{"compound": "monoclinic Br5CuKMn", "space_group": "C2/c", "method": "r2SCAN+U+rVV10", "net magnetic moment [μB per atom]": 0.50}